Simulation summary

Formula & System & Functional & Remark & log10 of the net rate per site in s⁻¹ at 150 °C, for this reaction in the absence of competing ones & log10 of the net rate per site in s⁻¹ at 250 °C, for this reaction in the absence of competing ones & log10 of the net rate per site in s⁻¹ at 350 °C, for this reaction in the absence of competing ones \\
\hline
methylated a-SiO$_{2}$ representing SiOCH, with surface densities of 2.8 nm⁻² for Si-CH$_{3}$ and 1.4 nm⁻² for OH & reaction O-H* + Ta(NtBu)(NMe2)3 → O-Ta(NtBu)(NMe2)2* + HNMe2 (Ta(NtBu)(NMe2)3 = (tert-butylimido)tris(dimethylamido)tantalum) at a full inhibitor layer of (dimethylamino)trimethylsilane (bound by SiMe3(NMe2) + H* → SiC3H9* + C2H7N; 0.7 per nm²), A = 1.45 nm², P = 10 Pa & transition-state theory on rev-vdW-DF2//r2SCAN+rVV10 & not checked against measurements; one patch of a glass that a learned potential made; the slab may have a lower form; with estimated vibrations & -1.1 & -1.6 & -1.8 \\